Computed values

## rhombohedral CoPtGe4(11-20) surface (space group R-3m), 4.1 Å slab
r²SCAN+rVV10 results
electronic DOS in a window of about ±0.2 eV centered on the Fermi energy: 0.510 states/eV per atom